First-principles data

1. tetragonal Cd2GeTe4 [I-4]: r2SCAN+rVV10 volume 33 Å³/atom
2. hexagonal BaIn3 [P6_3/mmc]: r2SCAN volume 32 Å³/atom